According to r²SCAN, the bismuth iridium sulfide BiIrS (space group P2_1/c) has a calculated least direct gap with spin-orbit coupling of 0.44 eV.
According to r2SCAN+rVV10, S2Sb2Te (space group C2/m) has a calculated least direct gap with spin-orbit coupling of 0.52 eV.
According to r2SCAN+rVV10, the lead indium aluminum chloride PbInAlCl6 (space group P312) has a calculated least direct gap with spin-orbit coupling of 3.01 eV.
At the r²SCAN level, O12Rb2SiTe3 (space group R-3m) shows a calculated least direct gap with spin-orbit coupling of 1.86 eV.
According to r2SCAN+rVV10, C6H14Bi2I8N2O4S2 (space group P2_1) has a calculated least direct gap with spin-orbit coupling of 1.74 eV.
At the r²SCAN level, the sodium lanthanum osmium oxide NaLaOsO6 (space group P312) shows a calculated least direct gap with spin-orbit coupling of 1.30 eV.
At the r2SCAN+rVV10 level, AsGaSr2Te5 (space group Cmc2_1) shows a calculated least direct gap with spin-orbit coupling of 1.01 eV.
According to r²SCAN, the thallium hafnium fluoride Tl2HfF6 (space group P-3m1) has a calculated least direct gap with spin-orbit coupling of 5.26 eV.